Calculated properties

With r2SCAN, we obtain for tetragonal InSr4Zn (P4/mmm, #123) a Vzz at the Zn nucleus of 0.42 ×10²¹ V/m², an electric field gradient asymmetry η at the zinc nucleus of 0.00, a Zn quadrupolar coupling magnitude of 1.24 MHz, a highest-frequency Zn NQR line of 0.373 MHz, a Vzz at the In nucleus of -7.79 ×10²¹ V/m² and an electric field gradient asymmetry η at the indium nucleus of 0.00.